Simulation summary

Silicon replacing nitrogen (SiN) (site 3 of 3) in HgKC3N3S3 (P2_1/m) (16.7% Si substitution) was studied in TM, where its calculated gap between filled and empty levels equals 0.000 eV.
A neutral Au vacancy (site 4 of 4) in Au8Cu3 (C2/m) (33-atom cell) was studied in PBEsol, where its density of states within about 0.4 eV of the Fermi level equals 0.301 states/eV per atom.
Within vdW-DF-cx, the Ag7Pt3 (110) surface (Pmm2) (6.9 Å thick) is found to have a density of states within about 0.2 eV of the Fermi level of 0.620 states/eV per atom.
the MnCrV3 (001) surface (Cmcm) (8.1 Å thick) was studied in LDA (remark: doubtful: it includes the strain energy of another functional's geometry), where its surface energy equals 3.45 J/m².
Within PBE0-1/3, a neutral native phosphorus interstitial (P_i) in Ca3BPO3 (P6_3/mmc) (48-atom simulation cell) is found to have a calculated gap between filled and empty levels of 2.272 eV, a net spin moment of the cell of 1 μB and a largest spin moment on one atom of 0.177 μB.
Within rVV10, ZnTi2N (Cmcm) is found to have a calculated band gap of 0.00 eV.
the Zn5Zr2Sc (100) surface (I4/mmm) (11.1 Å thick) was studied in BEEF-vdW, where its density of states within about 0.2 eV of the Fermi level equals 0.772 states/eV per atom.
Within r2SCAN, the Ta2ZrC3 (010) surface (C2/c) (4.8 Å thick) is found to have a surface energy of 3.37 J/m².